r²SCAN gives Ti9O2N4 [P-3c1] an E_form of -1.85 eV/atom.

r2SCAN+rVV10 shifted to the HSE06 gap gives C10H12O2S4W [P-1, #2] a long-wavelength limit of the optical refractive index n∞ of 2.19, a high-frequency dielectric constant of 4.78, a 589 nm refractive index of 2.62, a double refraction at long wavelengths of 0.426, a double refraction for 589 nm light of 0.659 and a direct optical absorption onset E_onset at 1 μm⁻¹ of 1.87 eV.

r²SCAN gives Zr5CoRu4 [P4/mmm, #123] a logarithmic volume derivative of the magnetic moment of 1.70 and a modulus of hydrostatic compression of 177 GPa.

r²SCAN predicts that Ti3TaMo8 [Immm, #71] has a bare conduction-electron plasma energy Ep of 5.84 eV, a smallest principal value of unscreened ħω_p of 4.40 eV, a position of the lowest plasmon resonance of 11.00 eV, a solar absorptance of an opaque sample of 36 %, a T_vis of a 10 nm film of 14 % and a bandwidth of hyperbolic dispersion of 0.00 eV.

r²SCAN predicts that TlThF5 [P2_1/c, #14] has an average Bader charge of Tl of 0.90 e, an average Bader charge of Th of 3.05 e and an average Bader charge of F of -0.79 e.

r²SCAN gives WCrRhIr [Pmmm] a N(EF) of 0.46 per eV per atom.

r²SCAN predicts that Zr5RuCu4 [P4/mmm, #123] has a volume of 17.3 A^3/atom.

r2SCAN+rVV10 gives NiCoSe2 [P-4m2] a logarithmic volume derivative of the magnetic moment of 0.71 and a modulus of hydrostatic compression of 34.2 GPa.

r²SCAN predicts that Gd4N2SeS2 [C2/m, #12] has an energy above hull (E_hull) of 25 meV atom⁻¹, a cohesion energy of 5.90 eV/atom and a density ρ of 6.54 g/cm3.

r2SCAN+rVV10 predicts that Ag2BiSbTe4 [I-4m2, #119] has a bandwidth of hyperbolic dispersion of 0.00 eV and an average interband ε₂ between 800 and 2500 nm of 54.

r2SCAN+rVV10 gives K3La3TiS8 [R-3m, #166] a ΔE(VB1–VB2) of 0.00 eV.

r²SCAN gives VCoIrGa [F-43m] a shear modulus of 83.8 GPa, a Young's modulus of 224 GPa, a Poisson coefficient of 0.34, a density ρ of 11.8 g/cm3, a modulus of hydrostatic compression of 230 GPa and a universal anisotropy factor AU of 2.1.